Calculated properties

ordered SnIn₀.₅Al₁.₅O₄ (Cm) / HSE06@PBE / computed direct gap E_g,dir 2.697 eV
HfO₄Si (C2) / HSE06@PBE / computed direct gap E_g,dir 6.221 eV
AlGa₂P₃ (P3m1), uniaxial [0001] strain of -2% / SCAN / computed direct gap E_g,dir 2.095 eV
PbSSnTe (C2/m) / HSE06 / computed direct gap E_g,dir 0.500 eV
cubic CsI / GW (G₀W₀@PBE) / computed direct gap E_g,dir 5.588 eV [experiment: band gap = 6.2 eV]
HfO₈Sn₃ (Cmmm), at 4.5 gigapascals / rev-vdW-DF2 / computed direct gap E_g,dir 1.170 eV
ordered K₀.₅Li₀.₅TaO₃ (R32), at 2 gigapascals / BLYP / computed direct gap E_g,dir 2.747 eV
Mg5CdO6 (C2/m), +1.5% biaxial strain in the (001) plane / MS2 / computed direct gap E_g,dir 3.050 eV
ordered Sc₀.₂₅Ga₀.₂₅Al₀.₅N (Pm), +2.25% strain along [010], no Poisson relaxation / revTPSS / computed direct gap E_g,dir 2.938 eV
GeN₄Si₂ (Pm) / vdW-DF2 / computed direct gap E_g,dir 3.848 eV
NaCl-type BaS, +1.5% biaxial (001) strain at constant perpendicular cell length / HSE06@PBE / computed direct gap E_g,dir 3.219 eV [experiment: unstrained BaS (NaCl structure, Fm-3m): smallest direct gap = 3.94 eV (2 K, at X)]
F₂HNa₃ (C2/m), +1.6% strain along [100], no Poisson relaxation / PBE / computed direct gap E_g,dir 4.225 eV
Sn2S3Se (Cm), +2.4% biaxial strain in the (100) plane / HSE06@PBE / computed direct gap E_g,dir 1.537 eV
Al₄B₇GaN₁₂ (P3m1) / HSE03 / computed direct gap E_g,dir 3.830 eV
wurtzite MgO, +3% (11-20) biaxial strain / GW (G₀W₀@PBE) / computed direct gap E_g,dir 5.543 eV [experiment: unstrained MgO (Fm-3m): band gap = 7.8 eV (direct)]
AsLi₂O₆Ta (R-3) / PBEsol / computed direct gap E_g,dir 3.239 eV
Bi₂GeTe₄, 2D slab, +2% in-plane biaxial strain / PBEsol / computed direct gap E_g,dir 0.505 eV
Cl₁₂Cs₄SnTi (P4/mmm) / revPBE / computed direct gap E_g,dir 2.410 eV
AsCs₂SeY (P-6m2), uniaxial [11-20] strain of +2.4% / SCAN (remark: doubtful: the gap is so narrow that the bands may be crossed or inverted) / computed direct gap E_g,dir 0.051 eV
tetragonal Cl₆K₂Sn / LDA / computed direct gap E_g,dir 2.403 eV
rock-salt CsF (Fm-3m), at 3 gigapascals / LDA / computed direct gap E_g,dir 6.084 eV
alpha-GeTe / PW91+SOC / computed direct gap E_g,dir 0.441 eV
O₈Sn₇Zn (Cm) / HSE06@PBE / computed direct gap E_g,dir 1.308 eV
AsMgNa (P4/nmm), uniaxial [001] strain of +1.5% / HSE06@PBE / computed direct gap E_g,dir 1.577 eV
BeSeTeZn (Pmm2), +2.4% (100) biaxial strain / HSE06@PBE / computed direct gap E_g,dir 1.923 eV
alpha-B (R-3m), -2.4% biaxial (10-10) strain at constant perpendicular cell length / GW (G₀W₀@PBE) / computed direct gap E_g,dir 2.143 eV [experiment: B (amorphous): smallest direct gap = 2.08 eV (298 K, onset of direct absorption, tentative assignment, 0.37 um film, optical absorption)]
Ba₂GaO₆P (Pmm2) / vdW-DF-cx / computed direct gap E_g,dir 1.366 eV
AlAsO₄ (I-4) / PBE0@PBE / computed direct gap E_g,dir 7.163 eV
Ga2PAs (P3m1), on the lattice of In2PAs / PBE0 (remark: doubtful: the run may have ended in a false, metastable or unconverged electronic or spin state) / computed direct gap E_g,dir 0.338 eV [experiment: GaP0.5As0.5 (alloy, F-43m): smallest direct gap = 2.04 eV (polycrystal, 1e+17 carriers per cm³, 300 K, electroreflectance)]
ordered Sn₀.₃₇₅Si₀.₆₂₅ (Pm) / HSE06 / computed direct gap E_g,dir 0.645 eV
Mg₃PSb (P3m1) / PBE0@PBE / computed direct gap E_g,dir 1.994 eV
ordered Mg₀.₅Zn₀.₅TiO₃ (R3), +1% biaxial (0001) strain at constant perpendicular cell length / WC / computed direct gap E_g,dir 3.268 eV